{"compound": "O diffusion along the Σ13 (320)[001] symmetric tilt grain boundary in fcc Cu", "method": "DFT (r2SCAN)", "remark": "this method missed its lab check", "segregation energy from its most stable site in bulk Cu (negative if bound) [eV]": -1.14}